[PBE] Co-Cu-Al compound CoCuAl (space group F4̄3m, No. 216), (110) surface, 5.9 Å film (remark: doubtful): magnetic moment = 0.27 μB/atom
[AM05+U] Li₄SbVO₆ (space group C2, No. 5): magnetic moment = 0.17 μB/atom
[PBE] Rh-Co compound RhCo (space group P6̄m2, No. 187): magnetic moment = 1.20 μB/atom
[PBE] Pd-Ni compound PdNi₂ (space group P3̄m1, No. 164), (101̄0) surface, 4.6 Å film (remark: doubtful): magnetic moment = 0.62 μB/atom
[LDA] Fe2AsI (space group P4mm), sheet, 2 layers: magnetic moment = 1.29 μB/atom
[PBEsol] Ca-Mg-Fe compound CaMg₉Fe₂ (space group P6/mmm, No. 191): magnetic moment = 0.34 μB/atom
[PBEsol] Co-Cu compound CoCu (space group P6̄m2, No. 187), (112̄0) surface, 6.1 Å film: magnetic moment = 0.84 μB/atom
[LDA] zirconium vanadium sulfide (ZrVS₄) (space group Pc, No. 7): magnetic moment = 0.17 μB/atom
[PW91] (111) L12 PtNi₃ surface, 8.4 Å film: magnetic moment = 0.67 μB/atom
[AM05] L12 Fe₃Pd: magnetic moment = 2.14 μB/atom
[PBE] RuTiO4 (space group Cmmm): magnetic moment = 0.22 μB/atom
[PBEsol] Fe4Co2NiPd (space group Pmma): magnetic moment = 1.80 μB/atom
[r2SCAN] Mn4Pt5Ni7 (space group Cmm2) (remark: doubtful): magnetic moment = 1.36 μB/atom
[PBEsol] GdS (space group Fm-3m), (110) surface, 5.9 Å film (remark: not the ground state): magnetic moment = 3.52 μB/atom
[vdW-DF-cx] Pd-Ni compound PdNi (space group Pmmn, No. 59), (001) surface, 5.4 Å film: magnetic moment = 0.59 μB/atom
[PBE] CrOCl, sheet: magnetic moment = 1.00 μB/atom